crystal & space group & system & theory & remark & surface formation energy [J m-2] \\
\hline
MgSbSe2Br & C2/m & (100) surface, 13.0 Å film & DFT-r2SCAN & - & 0.21 \\
(0 1 0)-oriented ScZr$_5$N$_6$ surface & No. 12 & 4.8 Å thick film & DFT (LDA) & doubtful: it includes the strain energy of another functional's geometry & 3.41 \\